Simulation summary

| Formula | Symmetry | Case | Functional | Remark | Result |
|---|---|---|---|---|---|
| NaSbSTe | Pmm2, orthorhombic | - | r2SCAN+D3(BJ)-ATM | - | density of states within about 0.4 eV of the Fermi level 0.173 states/eV per atom |
| V2TaTiC4 | P2/c | +0.75% biaxial strain in the (100) plane | DFT-r2SCAN | - | density of states within about 0.4 eV of the Fermi level 0.417 states/eV per atom; energy relative to the unstrained cell 2.181 meV/atom; mean in-plane stress, positive in tension 4.739 GPa |
| Rb4Au7Sn2 | R-3m | -0.75% uniaxial strain along [0001] | r2SCAN+D3(BJ) | - | density of states within about 0.4 eV of the Fermi level 0.250 states/eV per atom |
| Ag9InGaBi | P3m1, trigonal | - | DFT-PBE | - | density of states within about 0.4 eV of the Fermi level 0.333 states/eV per atom |
| Fe2CoPt | Pmm2 | +0.8% biaxial strain in the (001) plane | DFT-PBE | - | density of states within about 0.4 eV of the Fermi level 0.690 states/eV per atom; spin polarisation near the Fermi level -54.05 %; largest spin moment on one atom 2.891 μB |
| HfZrV2O8 | C222, orthorhombic | - | DFT-PBEsol | doubtful | density of states within about 0.4 eV of the Fermi level 0.428 states/eV per atom; spin polarisation near the Fermi level 93.92 % |
| PdMoS4 | Imma | - | DFT-PBEsol | - | density of states within about 0.4 eV of the Fermi level 0.585 states/eV per atom |
| LiInC12 | P6/mmm, hexagonal | - | DFT-PBE | - | density of states within about 0.4 eV of the Fermi level 0.246 states/eV per atom; elastic constant C11 570.5 GPa; elastic constant C12 91.32 GPa; elastic constant C13 2.36 GPa; elastic constant C33 -0.30 GPa; elastic constant C44 0.00 GPa |
| WSiC2 | P6_3mc, hexagonal | - | DFT-PBE | - | density of states within about 0.4 eV of the Fermi level 0.393 states/eV per atom |
| TiMn2 | P6_3/mmc, hexagonal | -2% isotropic strain within the (0001) plane | DFT-PBEsol | - | density of states within about 0.4 eV of the Fermi level 1.272 states/eV per atom |
| Ti4Nb2CN5 | P-3m1 | on the lattice of Hf4Nb2CN5 | DFT-PBEsol | - | density of states within about 0.4 eV of the Fermi level 0.417 states/eV per atom |
| Ta2NbP3 | P-62c | - | vdW-DF | - | density of states within about 0.4 eV of the Fermi level 0.378 states/eV per atom |